Calculated properties

## Ag7Cd in Cmmm, +1% biaxial strain in the (010) plane
DFT (PBEsol) results
remark: doubtful
strain energy E_s: 1.147 meV atom⁻¹

## β-Ag2Te, -3% biaxial strain in the (010) plane
r2SCAN meta-GGA results
strain energy E_s: 13.88 meV atom⁻¹
⟨σ_∥⟩ (tension positive): -3.276 GPa

## InGa3Se4 in Cm, +2.25% uniaxial strain along [100], other dimensions held
PBE+D3(BJ) results
theoretical electronic band gap: 0.71 eV

## CaPbTi2O6 in Pmm2
MACE-MPA-0 (machine-learned potential) results
remark: doubtful: it relaxed to a cell whose proportions differ from the given one's by over 8%; without LO-TO splitting
ω_max(Γ): 772 cm-1

## TiSiO4 in Cmmm, -1.6% biaxial strain in the (010) plane
GW (G0W0 from PBE) results
theoretical electronic band gap: 2.83 eV

## HfTaSe2Te2, two-dimensional crystal
WC results
density of states within about 0.2 eV of the Fermi energy: 0.464 states/eV per atom

## NaIn3 in Pm-3m
AM05 results
remark: doubtful
density of states within about 0.2 eV of the Fermi energy: 0.497 states/eV per atom
average band velocity magnitude at E_F: 10.19 10⁵ m/s

## MgHfO3 in C2/m
DFT (PBE) results
volume: 13.1 Å³ per atom